Computed values

niobium nitride [P-6m2], ruthenium diffusing by the vacancy mechanism, Nb-substitutional, in a pair with V_Nb, rich limits at Δμi = 0 or zero vacancy formation energy, whichever is reached first, without other compounds / optB86b-vdW on r²SCAN geometries (remark: the same calculation in r2SCAN missed its lab check; diffusion in real samples may be far faster) / Q with thermal equilibrium vacancies (Nb-rich limit) 5.86 eV / Q with thermal equilibrium vacancies (N-rich limit) 3.19 eV
hafnium nitride [Fm-3m], hafnium vacancy hopping, self-diffusion, rich conditions limited only by precipitation of the pure elements or spontaneous vacancies, not by secondary compounds / optB86b-vdW on r²SCAN geometries (remark: the same calculation in r2SCAN missed its lab check; diffusion in real samples may be far faster) / Q with thermal equilibrium vacancies (Hf-rich limit) 6.43 eV / Q with thermal equilibrium vacancies (N-rich limit) 4.77 eV